With r²SCAN, we obtain for Sc substituting for Hf in HfTaMn2 (P4/mmm) (1 in 8) an electronic density of states near the Fermi level (within about 0.4 eV) of 0.807 states/eV per atom, a spin polarization around the Fermi energy of -55.88 % and a maximum spin magnetic moment on a single atom of 0.647 Bohr magnetons.
With r²SCAN, we obtain for Vac_Pt⁰ (site 1 of 4) in GaHf₂Pt₉ (P4/mmm, No. 123) (supercell of 24 atoms) an electronic density of states near the Fermi level (within about 0.4 eV) of 0.379 states/eV per atom.
Calculations on CuTiZr (P4/nmm, No. 129) with r²SCAN yield an electronic density of states near the Fermi level (within about 0.4 eV) of 0.711 states/eV per atom.
Calculations on Co_Cu in Al₆Cu (I4/mmm, No. 139) (1/5 substitution) with LAK yield an electronic density of states near the Fermi level (within about 0.4 eV) of 0.318 states/eV per atom.
With r²SCAN, we obtain for a neutral Pt vacancy (site 2 of 5) in MoPt12In3 (P4/mmm) (32-atom cell) an electronic density of states near the Fermi level (within about 0.4 eV) of 0.602 states/eV per atom.
Calculations on Zn_Si in Ir₃Si (I4/mcm, No. 140) (1/8 substitution) with HSE03 yield an electronic density of states near the Fermi level (within about 0.4 eV) of 0.465 states/eV per atom.
Calculations on B_C (site 1 of 3) in C₃Nb₂V₂ (R3m, No. 160) (1/12 substitution) with HISS yield an electronic density of states near the Fermi level (within about 0.4 eV) of 0.371 states/eV per atom.
Calculations on Ce₂CuMg₄Pt (Pm, No. 6) with GGA-PBEsol (remark: doubtful: the average over energy may be far from the value at the Fermi level itself, and can even change the other way) yield an electronic density of states near the Fermi level (within about 0.4 eV) of 2.568 states/eV per atom and a spin polarization around the Fermi energy of 52.99 %.
Calculations on Vac_La⁰ in Ir₂La₂P₃Pt₂ (I4̄m2, No. 119) (supercell of 36 atoms) with GGA-PBEsol (remark: doubtful: it relaxed to a cell whose proportions differ from the given one's by over 8%) yield an electronic density of states near the Fermi level (within about 0.4 eV) of 0.314 states/eV per atom.
Calculations on Sc3Ag4Ge2 (P31m) with GGA-PBEsol yield an electronic density of states near the Fermi level (within about 0.4 eV) of 0.478 states/eV per atom.
Calculations on Zn substituting for Ga in La2Cu2Ga (P4/mbm) (1 in 6) with HSE yield an electronic density of states near the Fermi level (within about 0.4 eV) of 0.613 states/eV per atom.
Calculations on Sc substituting for Ta in TaCo2 (Fd-3m) (1 in 8) with HSE (remark: doubtful: the cells may be in different spin or electronic states, so their differences needn't come from the stated change) yield an electronic density of states near the Fermi level (within about 0.4 eV) of 0.505 states/eV per atom, a spin polarization around the Fermi energy of 21.43 %, a total magnetization of the cell of 29.67 Bohr magnetons and a maximum spin magnetic moment on a single atom of 2.103 Bohr magnetons.
With rev-vdW-DF2, we obtain for AlGa₂Mg₃ (Ibam, No. 72) an electronic density of states near the Fermi level (within about 0.4 eV) of 0.328 states/eV per atom.
With DFT-LDA, we obtain for Ir₂Nb₄VZr (P4̄m2, No. 115) an electronic density of states near the Fermi level (within about 0.4 eV) of 0.816 states/eV per atom.
With r2SCAN+SOC, we obtain for In4Ga2N5As (P1) an electronic density of states near the Fermi level (within about 0.4 eV) of 0.071 states/eV per atom.
With BEEF-vdW, we obtain for Ga_Sb in Mg₃Pd₄Sb (R3̄m, No. 166) (1/4 substitution) an electronic density of states near the Fermi level (within about 0.4 eV) of 0.337 states/eV per atom.